First-principles data

wurtzite GaN, scandium dopant on a gallium site neighboring interstitial beryllium, charge +2, Cs symmetry, local vibrational mode: the highest of 7, mainly a stretch of N-Be by DFT-r2SCAN => isotopic shift in harmonic frequency on replacing ¹⁴N with ¹⁵N at a site 1.63 Å from the defect's Be -7.5 cm^-1
zinc-blende GaAs in F4̄3m, No. 216, arsenic on the gallium site neighboring a silicon dopant on a gallium site, charge +1, Cs symmetry, local vibrational mode: the 2nd highest of 3 by DFT-r2SCAN (remark: the cell may be too small) => isotopic shift Δν in the harmonic approximation (³⁰Si relative to ²⁸Si at the Si atom of the defect) -10.2 cm^-1
4H-SiC in P6₃mc, No. 186, interstitial carbon neighboring interstitial oxygen, 4H polytype, charge -2, C1 symmetry, local vibrational mode: the 3rd highest of 4 found about its light atoms, mainly a stretch of C-O by DFT-r2SCAN (remark: may lie within the host's longitudinal optical band) => harmonic isotopic shift Δν relative to ¹²C on ¹³C labeling of the defect's C atom -10.3 cm^-1, isotopic shift in harmonic frequency when the defect's ¹⁶O is replaced by ¹⁸O -18.5 cm^-1